Simulation summary

We ran r2SCAN+rVV10 on a rearranged form of bare C54-TiSi2(001), after adsorbing 7.7 Br per nm² (1.57 nm² slab cell) (remark: a rebuilt layer, which a real surface needn't reach; from a provisional projection) and found that its mean ICOHP of the intact back bonds to Si, Ti before the modification (surface Si bonded to 1 Br of the added atoms) is -2.85 eV and its mean ICOHP of the intact back bonds to Si, Ti after the modification (surface Si bonded to 1 Br of the added atoms) is -2.20 eV.